Compound  System  Method  Remark  Gibbs free energy change from the separated reactants to the product complex at 25 °C [kJ mol⁻¹]
Si-Ge bond oxidation in SiGe (modeled as a Si(GeH$_3$)(SiH$_3$)(OH)-GeH$_3$ cluster) by peracetic acid (PAA) in aqueous solution  extra explicit H2O: 3, etchant: 1 mol/L, reaction type: multistep oxidation  LC-ωPBE-D3(BJ)/SMD//B3LYP-D4  this method missed its lab check; a structure keeps a stray imaginary mode  -429.0
reaction SiH(SiH$_3$)$_2$-SiH$_3$ + OH⁻ (Si-Si cleavage, aqueous, Si cluster model)  plus 3 explicit H2O, etchant conc. 1 M, proceeding associatively  DLPNO-CCSD(T)/CBS//B3LYP-D4 plus ωB97M-V/SMD solvation  this method missed its lab check  -46.7
the aqueous cleavage of the Si-O bond of Si(OH)2F-OSi(OH)3 (a cluster model of SiO2) by water  6 further explicit waters, in pure water, associative path  LC-ωPBE-D3(BJ)/SMD//B3LYP-D4  this method missed its lab check  14.9